Simulation summary

We ran r2SCAN+U on Co5F14 in P-1 and found that its crystal density is 3.85 g/cm³. We ran DFT-r2SCAN on Li5AgO4 in C2/m and found that its net magnetic moment μ is 0.00 μB/atom.